Computed values

formula & symmetry & method & bulk modulus [GPa] \\
\hline
Nb10Co2Pt3 & Pmn21 & DFT-r2SCAN & 210 \\
Ba4CuAsS3 & P63/mmc & DFT-r2SCAN & 48 \\